First-principles data

Crystal	Case	Method	Remark	Vibrational frequency in the harmonic approximation [cm-1]
α-cristobalite SiO2(101) with a single-silanol density of 4.9 nm⁻²	band of the torsion of OH bonded to Si (one mode per cell) at the reacting site before the step Hf-O-H* + InMe3 → Hf-O-InMe2* + CH4 (earlier: HfCl4 binds at O-H and loses Cl as HCl, then H2O replaces the grafted group's Cl with OH, releasing HCl (three times)), 1.6 nm² cell	rev-vdW-DF2	such values missed their lab check in r2SCAN+rVV10	798